Computed values

DFT (r2SCAN) run on ThAgSn2(1 1 1) slab in P4/mmm, tetragonal finished: surface energy γ = 0.81 J m⁻²
DFT (r2SCAN) run on Sc2BiTe in R-3m, (10-17) surface finished: surface energy γ = 0.56 J m⁻²
DFT (r2SCAN) run on SrPtSn in Pnma, (101) surface finished: surface energy γ = 0.64 J m⁻²
DFT (r2SCAN) run on ordered Mg0.5Cd0.5Se(1 2 0) slab in Pna21, orthorhombic finished: surface energy γ = 0.41 J m⁻²
DFT (r2SCAN) run on ordered Sc2Mg0.5Zn2.5(0 0 1) slab in P4/mmm, tetragonal finished: surface energy γ = 1.17 J m⁻²
r²SCAN+rVV10 run on In3AsSe3(1 0 -1) slab in Cm, monoclinic finished: surface energy γ = 0.60 J m⁻²
r²SCAN+rVV10 run on Sn2TeI2(01-18) slab in R-3m, rhombohedral finished: surface energy γ = 0.22 J m⁻²
DFT (r2SCAN) run on Fe8Co2Ga in C2/m, (40-1) surface finished: surface energy γ = 2.46 J m⁻²